Computed values

the gas-phase abstraction Cu(CH3NC(CH3)NCH3) + O → Cu(CH<sub>3</sub>NC(CH<sub>3</sub>)NCH<sub>2</sub>) + OH (Me-amd: N,N'-dimethylacetamidinate) was studied in ωB97X-D3(BJ), where its Hirshfeld charge on the Cu in the first product equals 0.34 e, its O-H distance (new bond in the second product) equals 0.98 Å, its O-H Mayer bond order (new bond in the second product) equals 0.99 and its Hirshfeld charge on the O in the second product equals -0.17 e.